We ran r2SCAN+rVV10 on MgCp2 adsorbed on fluorinated monoclinic HfO2(-111), with 18.3 F per nm² (coverage 0.76 per nm², intact) (remark: partly dissociated, with a bond stretched by over 18%; the surface is metastable, as it has a lower form; a bond of the surface opens) and found that its shortest C(adsorbate)-Hf(surface) bond length is 2.30 angstrom, its shortest Mg(adsorbate)-F(surface) bond length is 1.92 angstrom, its largest adsorption-induced change in Mg-C bond length is 1.722 angstrom, its largest C-C bond length change, adsorbed minus free molecule is 0.070 angstrom and its largest adsorption-induced change in C-H bond length is 0.015 angstrom.
We ran rev-vdW-DF2 on HCO on Hf/N-terminated HfN(100) (remark: the program warned about an electronic state) and found that its shortest adsorbate-to-substrate C–Hf bond distance is 2.29 angstrom, its shortest adsorbate-to-substrate O–Hf bond distance is 2.15 angstrom, its d(C–H) in the adsorbate is 1.12 angstrom and its d(C–O) in the adsorbate is 1.31 angstrom.